First-principles data

Calculations on CuGa2AsSeS (C222_1) with DFT-HSE06 (remark: doubtful: it includes the strain energy of another functional's geometry) yield a mixing energy relative to CuGa2AsSe2 and CuGa2AsS2 in the I-4m2 structure of -0.161 meV atom⁻¹.